Calculated properties

[r²SCAN] rhombohedral Cs₈NaLi₃Ge₁₂As₄ [R3, #146]: bulk modulus = 19 GPa
[r²SCAN] orthorhombic HfSiAs [Pnma, #62]: volume = 17.7 Å³ per atom
[HSE06] Li2TlZn4GaS8 [P-42m]: calculated band gap with spin-orbit coupling = 2.78 eV
[r2SCAN+rVV10] tetragonal In₈As₇NS₃₂ [P4̄, #81], (112) surface (remark: may be polar): surface energy = 0.44 J/m²
[r²SCAN] cubic NaCu₃Pt₄O₁₂ [Im3̄, #204] (remark: the magnetic order is undecided): largest atomic moment = 0.42 μB, magnetisation = 0.00 T, size of the spin polarisation at Fermi level = 0.00 %, lead of parallel spins over the best other order = -1.5 meV per magnetic atom
[r2SCAN+rVV10] CsTi24B24O8N8 [P-6m2]: mean surface energy of the equilibrium shape = 0.77 J/m², share of the equilibrium shape on its main form of face = 80 %, flatness of the equilibrium shape = 8, elongation of the equilibrium shape = 1, sphericity of the equilibrium shape = 0.50, formation energy of a 5 nm particle = -1.620 eV per atom
[r²SCAN] MgGeO3 [R3c], (11-20) surface: surface energy = 1.52 J/m²
[r²SCAN] rhombohedral Sc₇O₃N₄ [R3m, #160]: volume = 12.7 Å³ per atom